Q: What does r2SCAN+U give for Cr1 O2 Rb1 [No. 194]?
A: The lead of the best altermagnetic order over the best other is 0.2 meV per magnetic atom, the mean altermagnetic splitting is 0.000 eV and the largest altermagnetic splitting is 0.01 eV.

Task: estimate the GGA-PBE result for As1 Cs3 K4 Te2 [No. 194].
Answer: volume 49.8 Å³/atom